Task: estimate the DFT (LDA) result for a LaCo2Ga5(100) slab (Immm) (9.9 Å slab).
Answer: density of electronic states g(E) within roughly 0.2 eV on either side of the Fermi level 0.660 states/eV per atom

Task: estimate the DFT-r2SCAN result for the (100) surface of Fe4Ni5 (I4/mmm) (3.8 Å film).
Answer: density of electronic states g(E) within roughly 0.2 eV on either side of the Fermi level 0.781 states/eV per atom, spin polarization P close to the Fermi level -62.48 % and highest spin magnetic moment among all atomic sites 3.206 μB

Task: estimate the DFT-PBEsol result for the (010) surface of TiMn2Pt3 (Cmmm) (5.9 Å film) (remark: not the ground state; doubtful).
Answer: density of electronic states g(E) within roughly 0.2 eV on either side of the Fermi level 0.747 states/eV per atom

Q: What does r2SCAN+SOC give for a Pt3Ga(101) slab (I4/mcm) (4.5 Å slab) (remark: doubtful)?
A: The density of electronic states g(E) within roughly 0.2 eV on either side of the Fermi level is 0.814 states/eV per atom.

Task: estimate the HISS result for an Ir2PdGa3(110) slab (P4/mmm) (8.2 Å slab) (remark: doubtful).
Answer: density of electronic states g(E) within roughly 0.2 eV on either side of the Fermi level 0.411 states/eV per atom

Task: estimate the DFT-PBEsol result for a W4Mo3(110) slab (C2/m) (13.0 Å slab).
Answer: density of electronic states g(E) within roughly 0.2 eV on either side of the Fermi level 0.743 states/eV per atom

Q: What does r2SCAN+D3(BJ)+SOC give for a MgLa3Al(001) slab (Cmcm) (5.4 Å slab)?
A: The density of electronic states g(E) within roughly 0.2 eV on either side of the Fermi level is 1.030 states/eV per atom.

Q: What does DFT-r2SCAN give for a two-dimensional structure of CaC12 (P6/mmm) (number of layers: 3)?
A: The density of electronic states g(E) within roughly 0.2 eV on either side of the Fermi level is 0.183 states/eV per atom.

Q: What does r2SCAN+D3(BJ)-ATM+SOC give for Y2IrSi (Amm2)?
A: The density of electronic states g(E) within roughly 0.2 eV on either side of the Fermi level is 0.621 states/eV per atom and the average electron speed at the Fermi level is 3.157 10⁵ m/s.

Q: What does DFT-HSE06 give for a thin film exposing the (001) face of LaRuIn4 (thickness ≈ 15 Å, indices referred to the ordered cell, Sn substituted for the outermost In)?
A: The density of electronic states g(E) within roughly 0.2 eV on either side of the Fermi level is 0.332 states/eV per atom.

Q: What does optB88-vdW give for a two-dimensional structure of Ni5AsTe2 (I4/mmm) (1-layer)?
A: The density of electronic states g(E) within roughly 0.2 eV on either side of the Fermi level is 0.740 states/eV per atom.

Q: What does vdW-DF3-opt2 give for a (100) film of W2RuNi (about 8 Å thick ({110} on the underlying tetragonal axes), with Ir for the outermost Ni)?
A: The density of electronic states g(E) within roughly 0.2 eV on either side of the Fermi level is 1.019 states/eV per atom.

Task: estimate the TM result for a ScAuAg(110) slab (I4mm) (5.0 Å slab).
Answer: density of electronic states g(E) within roughly 0.2 eV on either side of the Fermi level 0.907 states/eV per atom

Q: What does DFT-HSE06 give for a Ti2SnN(11-20) slab (P63/mmc) (4.7 Å slab)?
A: The density of electronic states g(E) within roughly 0.2 eV on either side of the Fermi level is 0.441 states/eV per atom.

Task: estimate the DFT (LDA) result for a sheet of MoReS3Te (Pm) (5 layers) (remark: doubtful: the cells may differ in a second way, such as a distortion that only some of them made, so their differences needn't come from the stated change).
Answer: density of electronic states g(E) within roughly 0.2 eV on either side of the Fermi level 0.634 states/eV per atom

Task: estimate the vdW-DF3-opt2 result for Pt2Ni3Sn4 (P3m1).
Answer: density of electronic states g(E) within roughly 0.2 eV on either side of the Fermi level 0.451 states/eV per atom